Q: What does PBEsol give for the (210) surface plane of tetragonal AgBi2O6 (P42/mnm)?
A: The surface energy is 0.76 J/m².

Task: estimate the the study of a defect in DD-RSH-CAM (with r²SCAN's lattice and size correction) result for a H interstitial in orthorhombic LiCaP (Pnma).
Answer: defect's acceptor level by DD-RSH-CAM, above the valence-band top 1.01 eV, defect's deepest level by DD-RSH-CAM, from the nearer band edge 1.01 eV, interstitial hydrogen's donor level below the conduction-band bottom, by DD-RSH-CAM 1.25 eV and formation energy of interstitial H⁺ at the valence-band top, from H2 gas, by DD-RSH-CAM 0.55 eV

Q: What does HSE06 give for rhombohedral Li8ThO6 (R-3)?
A: The theoretical least direct gap is 6.34 eV.

Q: What does r²SCAN+rVV10, against HSE06's band edges give for a H interstitial in orthorhombic Zn3BeTe4 (Pmn21)?
A: The defect's donor level, below the conduction-band bottom is 1.85 eV, the defect's acceptor level, above the valence-band top is 0.78 eV, the defect's deepest level, from the nearer band edge is 0.78 eV and the formation energy of interstitial H⁺ at the valence-band top is 1.39 eV.

Q: What does r2SCAN give for Ca5CdWO6F6 (P1)?
A: The energy of formation is -3.35 eV per atom.

Q: What does r2SCAN give for tetragonal CsSc19C14 (I4/m)?
A: The surface energy of the lowest termination of the easiest face is 0.71 J/m².

Q: What does DD-RSH-CAM with spin-orbit coupling give for monoclinic Cd2SbBr2 (P21/c)?
A: The theoretical excess of the least direct gap over the band gap by DD-RSH-CAM is 0.07 eV.

Task: estimate the r2SCAN result for orthorhombic K3Cu2GeP3 (Cmcm).
Answer: shear modulus 31 GPa and Young's modulus 76 GPa

Task: estimate the r2SCAN result for hexagonal ZrAuGa (P63mc).
Answer: density 10.66 g/cm³, energy above competing phases -46 meV/atom, cohesive energy 4.67 eV/atom and states at Fermi level 0.30 per eV per atom

Q: What does r²SCAN with independent particles and HSE06's gap give for triclinic Ga8Ti8O27S (P1) (gap: HSE06, wavelength: 589, thickness: 500)?
A: The spread of the onset of absorption between polarisations is 0.68 eV, the absorption coefficient at 589 nm is 0.00 per μm, the limiting solar efficiency of a film 500 nm thick is 0.0 %, the electronic permittivity by independent particles is 3.93 and the Abbe number is 26.6.

Q: What does r2SCAN give for the (100) surface plane of tetragonal Fe2PdPt (P4/mmm)?
A: The surface energy is 2.13 J/m².

Task: estimate the r2SCAN result for a neutral vacancy on the O sublattice in cubic TlAg3Al4O12 (Im-3).
Answer: change of the net moment by a vacancy 0.00 μB

Task: estimate the DD-RSH-CAM with spin-orbit coupling result for orthorhombic Na2HgGeO4 (Pmn21).
Answer: theoretical excess of the least direct gap over the band gap by DD-RSH-CAM 0.22 eV

Q: What does r²SCAN+U+rVV10 give for triclinic MnGa(AsF6)F6 (P1) (remark: the magnetic order is undecided)?
A: The largest atomic moment is 2.34 μB, the magnetisation is 0.20 T and the lead of parallel spins over the best other order is 0.0 meV per magnetic atom.

Q: What does PBEsol give for hexagonal Ba2In5B4N4 (P-6m2)?
A: The energy of formation is -0.80 eV per atom.

Q: What does r2SCAN give for BaSmPt4 (F-43m) (remark: 4f levels left out)?
A: The theoretical band gap is 0.00 eV.

Task: estimate the r2SCAN result for trigonal YZr2N (P-3m1).
Answer: shear modulus 44 GPa and Young's modulus 115 GPa

Q: What does HSE06 give for orthorhombic Be2GaSi2N5 (C2221)?
A: The theoretical band gap is 4.75 eV.

Task: estimate the r2SCAN result for triclinic Sr15SnW8O40 (P1).
Answer: bulk modulus 81 GPa

Task: estimate the HSE06 result for ThHf24Si7O64 (P-42m).
Answer: theoretical band gap 6.16 eV

Q: What does spin-polarised G0W0@r²SCAN (with r²SCAN+U's spin-orbit coupling added) give for monoclinic KMnS2 (C2/c) (start: r²SCAN)?
A: The band gap by G0W0 from r2SCAN with spin-orbit coupling is 1.81 eV, the splitting of the conduction edge between the spins by G0W0 from r2SCAN with spin-orbit coupling is 0.00 eV and the margin from the conduction edge up to the lowest empty d level by G0W0 from r2SCAN with spin-orbit coupling is 0.00 eV.

Q: What does r²SCAN+rVV10 give for orthorhombic CsZr12Ge12Sb8Te4 (Cmmm)?
A: The theoretical band gap is 0.00 eV.

Task: estimate the r2SCAN result for BaCa7N4Br4 (R3m).
Answer: shear modulus 33 GPa and Young's modulus 82 GPa

Q: What does r2SCAN give for trigonal Ti11SnO24 (P-31m)?
A: The volume is 10.4 Å³ per atom.